HSE06 hybrid DFT predicts that missing O atom near the interface of amorphous SiO2 with amorphous InGaZnO4, atomistic model 2 (5.4 Å into the amorphous SiO2 from interface 1, total charge 0, reaction: Si-Si + NH3 → Si-NH2 + H-Si) (remark: one path at one site in one model; not checked against measurements) has an EIS − E(site⁰) − E(NH3, gas) of -0.24 eV, a saddle-point energy relative to the neutral site and NH3 at infinite separation of 2.32 eV and a ΔEFS vs. neutral site + NH3(g) of 0.39 eV.